First-principles data

crystal  system  functional  remark  result
GeSe in the amorphous state  reaction Ge-Se + CH3OH → Ge-OCH3 + H-Se of one molecule with one Ge-Se bond, at one 2.41 Å bond picked for a low transition state and for a low product, with the attacked Ge bonded to 1 Se and 3 Ge, and the leaving Se to 2 Ge at an angle of 113° to the bond  r2SCAN on r2SCAN+rVV10 geometries  barely checked against measurements; a learned potential made the glass; probably about 0.2 eV too low, to judge by coupled cluster on molecules; the attacked bond doesn't fully break  transition-state energy (relative to the free gas and the empty glass) 1.26 eV; activation barrier (from the molecule's lowest state beside the bond) 1.65 eV
β-Si3N4(0001) with 6.0 × 10¹⁴ NH2/cm² and 6.0 × 10¹⁴ NH/cm²  etch step (*N)TiF3 + HCl(g) → *NH + TiClF3(g) (HCl breaking the last Ti-N back bond; once the site has reacted with 2 HF; Ti in place of the reacting Si atom; the site also has a dative bond to *NH; the site also has a dative bond to *NH2), simulation cell of 1.50 nm²  r2SCAN+rVV10  this method missed its lab check on barriers; a higher saddle may lie on the way; a lower path may exist; the reference surface relaxed to a lower form  transition-state energy (relative to the separated reactants) 2.96 eV; reverse barrier (from the adsorbed products) 3.20 eV
InN (0001) surface, 2×2, In adatoms, otherwise adsorbate-free  reaction HCl(g) → Cl* + H* (dissociative adsorption; Cl goes to the In adatom and H to the In rest atom) at an adatom and the nearest rest atom (bare In and bare In), A = 1.30 nm² per surface cell  rev-vdW-DF2//r2SCAN+rVV10  r2SCAN+rVV10 missed its lab check on barriers; a barrierless path may exist; its electronic state is in doubt; the path was followed in a higher electronic state  transition-state energy (relative to the separated reactants) -0.12 eV; reverse barrier 1.40 eV
GeS2 in the amorphous state  reaction Ge-S + H2S → Ge-SH + H-S of one molecule with one Ge-S bond, attack on Ge bonded to 4 S, cleaving one typical 2.26 Å bond to S that bridges 2 Ge at 82°  r2SCAN+rVV10  barely checked against measurements; a learned potential made the glass; probably about 0.2 eV too low, to judge by coupled cluster on molecules  transition-state energy (relative to the free gas and the empty glass) 1.21 eV; activation barrier (from the molecule's lowest state beside the bond) 0.47 eV
As2Se3 in the amorphous state  reaction As-As + HF → As-F + H-As of one molecule with one As-As bond, minimum encountered when sampling such bonds  r2SCAN+rVV10  barely checked against measurements; a learned potential made the glass; probably about 0.2 eV too low, to judge by coupled cluster on molecules  transition-state energy (relative to the free gas and the empty glass) 0.76 eV
amorphous InGaZnO4 surface with an OH density of 6.9 nm⁻²  reaction O-H* + Si2Cl6 → O-Si(SiCl3)Cl2* + HCl (first ligand exchange; SiCl3 = trichlorosilyl), A = 1.16 nm² per surface cell  HSE06-D3(BJ)//r2SCAN+rVV10  r2SCAN+rVV10 missed its lab check on barriers; a barrierless path may exist; a higher saddle may lie on the way; a lower path may exist; one patch of a glass that a learned potential made  transition-state energy (relative to the separated reactants) -0.69 eV; reverse barrier (from the adsorbed products) 0.77 eV
hydrogenated amorphous silicon carbonitride (SiCN:H) with 21% H (modelled as Si46N32C26H28)  reaction Si-N + H2 → Si-H + H-N of one molecule with one Si-N bond, at one 1.87 Å bond picked for a low transition state, with the attacked Si bonded to 3 N and 1 C, and the leaving N to 3 Si at angles of 108° and 133° to the bond  PBE0-D3(BJ) on r2SCAN+rVV10 geometries  barely checked against measurements; the glass is a bond-switching model; this glass's gap and easiest reactions may be those of defects; probably about 0.2 eV too low, to judge by coupled cluster on molecules  transition-state energy (relative to the free gas and the empty glass) 1.00 eV; activation barrier (from the molecule's lowest state beside the bond) 0.19 eV
α-cristobalite SiO2(101) with 4.9 single silanols per nm²  reaction O-H* + Co(acac)2 → O-Co(acac)* + Hacac (first ligand exchange), 1.63 nm² cell  HSE06-D3(BJ)//r2SCAN+rVV10  r2SCAN+rVV10 missed its lab check on barriers; a structure isn't fully relaxed  transition-state energy (relative to the separated reactants) -0.97 eV
Si40C44H60 model of a-SiC:H at 42 at% H  reaction Si-Si + H2S → Si-SH + H-Si of one molecule with one Si-Si bond, at one 2.39 Å bond picked for a low product, with the attacked Si bonded to 2 C and 2 Si, and the leaving Si to 1 H, 2 C and 1 Si at angles of 98°, 116° and 116° to the bond  r2SCAN+rVV10  barely checked against measurements; the glass is a bond-switching model; other bonds change too; probably about 0.2 eV too low, to judge by coupled cluster on molecules  transition-state energy (relative to the free gas and the empty glass) 1.90 eV; activation barrier (from the molecule's lowest state beside the bond) 1.59 eV
HfSiO4 in the amorphous state  reaction Si-O + HCl → Si-Cl + H-O of one molecule with one Si-O bond, minimum encountered when sampling such bonds  PBE0-D3(BJ) on r2SCAN+rVV10 geometries  barely checked against measurements; a learned potential made the glass; probably about 0.2 eV too low, to judge by coupled cluster on molecules; the search is unsure in glasses with a metal; the molecule may have easier ways to react; may be too high, as the bonds picked for it gave no value; the attacked bond doesn't fully break  transition-state energy (relative to the free gas and the empty glass) 1.76 eV
GaN(10-10) surface without adsorbates  reaction NH3(g) → NH2* + H* (dissociative adsorption; NH2 goes to the B atom and H to the N atom) at two bonded surface atoms (bare B and bare N), A = 1.32 nm² per surface cell  ωB97M-V//r2SCAN+rVV10  r2SCAN+rVV10 missed its lab check on barriers; a higher saddle may lie on the way  transition-state energy (relative to the separated reactants) 0.17 eV; reverse barrier 1.40 eV
Hf2Si2O5N2 in the amorphous state  reaction Hf-O + HCl → Hf-Cl + H-O of one molecule with one Hf-O bond, minimum encountered when sampling such bonds  r2SCAN on r2SCAN+rVV10 geometries  barely checked against measurements; a learned potential made the glass; probably about 0.2 eV too low, to judge by coupled cluster on molecules; the search is unsure in glasses with a metal; the molecule may have easier ways to react; the attacked bond doesn't fully break  transition-state energy (relative to the free gas and the empty glass) 0.58 eV
Si(100)-(2×1), with one Cl on each dimer atom  etch step (*Si)2(*SiCl)SiCl + Cl(g) → (*Si)(*SiCl)SiCl2 + *Si• (Cl• breaking the Si-Si back bond; biaxially strained by +2%), 1.23 nm² cell  rev-vdW-DF2//r2SCAN+rVV10  r2SCAN+rVV10 missed its lab check on barriers; a barrierless path may exist; semilocal DFT tends to lower or remove radicals' barriers; the saddle may be that of another motion; without the halogen atom's spin-orbit coupling  transition-state energy (relative to the separated reactants) -0.39 eV
hydroxylated monoclinic HfO2(-111), with 2.3 terminal OH and 2.3 bridging OH per nm²  reaction W(CO)6 → W(CO)5* + CO (neutral ligand's displacement), 1.31 nm² cell  r2SCAN+rVV10  not checked against measurements; the barrier may be largely the molecule's release from another site  transition-state energy (relative to the separated reactants) 0.40 eV; reverse barrier (from the adsorbed products) 0.90 eV
Si2N2O in the amorphous state  reaction Si-O + H2S → Si-SH + H-O of one molecule with one Si-O bond, breaking one 1.63 Å bond picked so that both TS and product lie low in energy, where the target Si bonds to 3 O and 1 N and the outgoing O has 2 bonds to Si meeting at 120°  rev-vdW-DF2 on r2SCAN+rVV10 geometries  barely checked against measurements; a learned potential made the glass; probably about 0.2 eV too low, to judge by coupled cluster on molecules; the attacked bond doesn't fully break  transition-state energy (relative to the free gas and the empty glass) 0.61 eV; activation barrier (from the molecule's lowest state beside the bond) 0.56 eV
threefold-coordinated (sp²) amorphous BN  reaction B-N + HCl → B-Cl + H-N of one molecule with one B-N bond, minimum encountered when sampling such bonds  r2SCAN on r2SCAN+rVV10 geometries  barely checked against measurements; the glass is a bond-switching model; probably about 0.2 eV too low, to judge by coupled cluster on molecules; the molecule may have easier ways to react  transition-state energy (relative to the free gas and the empty glass) -0.20 eV